## Cd$_{2}$Hg$_{5}$Te$_{7}$ (R3m, no. 160)
PET-OMat-S (machine-learned potential) results
G$_{H}$: 15.28 GPa
VRH-averaged elastic modulus E: 39.91 GPa
elastic tensor component C$_{11}$: 58.84 GPa
elastic tensor component C$_{12}$: 23.78 GPa
elastic tensor component C$_{13}$: 20.04 GPa
elastic tensor component C$_{33}$: 62.94 GPa